Calculated properties

[DFT (PBEsol)] CdHfF6 (space group P4/mmm), under biaxial strain of -1.5% in the (001) plane: energy difference ΔE with respect to the unstrained lattice = 7.173 meV per atom, average of the two in-plane principal stresses (tension taken as positive) = -3.824 GPa
[DFT (r2SCAN)] Co8Fe4AlSi3 (space group Pm-3m): total magnetic moment per atom = 1.44 μB/atom
[vdW-DF3-opt1] HgAsSb (space group P3m1): mean atomic volume = 25.9 Å^3/atom
[PET-OMat-S (machine-learned potential)] Ta6CrOsRu4 (space group Immm): lowest ω_opt(Γ) (< 0 if imaginary) = 70.11 cm^-1
[HISS] W3Au (space group Pm-3n): calculated electronic band gap = 0.00 eV
[rev-vdW-DF2] Nb2MoSe4Te2 (space group P-6m2): mean atomic volume = 23.4 Å^3/atom
[rVV10] C6H9N5Pd (space group P-1), under 8 GPa (remark: doubtful): CBM effective mass = 3.79 m0
[rev-vdW-DF2] AgTe2O5 (space group C2/c): mean atomic volume = 15.1 Å^3/atom
[PET-OMat-S+D3(BJ) (machine-learned potential)] Hg3Zn3S4Se2 (space group P3m1): G_Hill = 19.33 GPa, aggregate Young's modulus Y (VRH) = 52.32 GPa, elastic modulus C11 = 81.63 GPa, elastic modulus C12 = 45.23 GPa, elastic modulus C13 = 43.44 GPa, elastic modulus C33 = 111.1 GPa
[r2SCAN+SOC] MoCo (space group Pm-3m) (remark: not the ground state): total magnetic moment per atom = 1.20 μB/atom
[hybrid DFT (HSE06)] Ga2Al2NAs3 (space group P-4m2): calculated electronic band gap = 1.19 eV
[SG4] Ba2SrWO6 (space group C2/m): mean atomic volume = 15.6 Å^3/atom
[DFT (LDA)] Zn6TeS5 (space group P31m): mean atomic volume = 20.3 Å^3/atom
[DFT (r2SCAN)] FeTi2Ga2 (space group P4/mbm), under biaxial strain of -3% in the (001) plane: total magnetic moment per atom = 0.24 μB/atom
[HSE06+D3] C6H3F3 (space group C2/c), under 1 GPa: calculated direct gap Eg,dir = 5.683 eV
[MACE-MPA-0 (machine-learned potential)] Ag7Cu3 (space group C2/m), under 8 GPa: mean atomic volume = 15.2 Å^3/atom
[hybrid DFT (HSE06)] SrSbAsO6 (space group P312), strained +3% in shear between [1-100] and [0001]: calculated direct gap Eg,dir = 5.168 eV, median optical transition energy E_med = 11.94 eV
[OFR2] InGa5AsSb5 (space group P3m1): formation energy = -0.21 eV per atom
[rev-vdW-DF2] Ca2CN2H2 (space group P-3m1): K0 = 59 GPa
[DFT (PBEsol)] Cd2Zn4S5Te (space group P3), under biaxial strain of -3% in the (0001) plane: calculated electronic band gap = 1.45 eV
[PBEsol+DMFT] Ta2Mn2Cr3Ru (space group Pmmm): calculated electronic band gap = 0.00 eV
[PET-OMAD-S (machine-learned potential)] MgPd3Cu2 (space group P-3m1) (remark: without LO-TO splitting): highest Γ-point phonon frequency = 307 cm^-1
[DFT (r2SCAN)] In3Ga4P3Sb4 (space group R3m), under 6 GPa: volume strain εV = -8.449 %
[CHGNet 0.3.0 (machine-learned potential)] Sr2HfFeO6 (space group Fm-3m): lowest ω_opt(Γ) (< 0 if imaginary) = -130.3 cm^-1
[HISS] BaCr2O5 (space group Pmmn): total magnetic moment per atom = 0.00 μB/atom
[M06-HF] C6H4ClNO (space group P2_1): calculated direct gap Eg,dir = 9.120 eV
[hybrid DFT (HSE06)] tetragonal scheelite lutetium orthoniobate: mean atomic volume = 11.9 Å^3/atom
[AM05] Pt4Ni4Ga (space group I4/mmm): near-Fermi-level density of states (DOS, window half-width ≈ 0.2 eV) = 1.283 states/eV per atom, spin polarization near EF = -18.61 %, maximum site-projected spin moment = 0.301 Bohr magnetons
[DFT (r2SCAN)] HfSn2S3Se3 (space group R3) (remark: doubtful: it includes the strain energy of another functional's geometry): formation energy = -0.81 eV per atom
[SCAN+rVV10] magnesium ditantalate (space group P4_2/mnm), under biaxial strain of -4.5% in the (001) plane (remark: doubtful): CBM effective mass = 1.32 m0
[DFT (r2SCAN)] Mn2Pb3Se3Te2 (space group R-3m): total magnetic moment per atom = 1.00 μB/atom
[DFT (LDA)] NaTlGeF6 (space group F-43m): mean atomic volume = 14.7 Å^3/atom